First-principles data

eta-carbide-type Ti3Cu3O | r²SCAN | rigidity modulus 82 GPa | E 212 GPa
hexagonal SrLaAl [#194] | r²SCAN | rigidity modulus 26 GPa | E 62 GPa
La2S3 [Pnma] | r²SCAN+rVV10 | rigidity modulus 37 GPa | E 95 GPa
monoclinic Ti16C5N3 [#8] | r²SCAN | rigidity modulus 84 GPa | E 216 GPa
Ho2Ni3Si5 [Ibam] | r²SCAN | rigidity modulus 84 GPa | E 212 GPa
tetragonal Ti3PdO [#140] | r²SCAN | rigidity modulus 58 GPa | E 156 GPa
tetragonal PbSi3 [#115] | r²SCAN+rVV10 | rigidity modulus 44 GPa | E 109 GPa
cubic Hf3PSe3 [#214] | r²SCAN+rVV10 | rigidity modulus 62 GPa | E 149 GPa